Calculated properties

According to optB88-vdW on rev-vdW-DF2 geometries, an ordered monolayer of the carboxylic acid C7H6O2 (R-COOH → RCOO* + ½ H2, R = phenyl) on Cu(100) (clean surface) (5.26 molecules per nm², 2 per cell) (remark: not checked against measurements; noisy by about 0.05 eV) has a work function of the bare surface of 4.83 eV.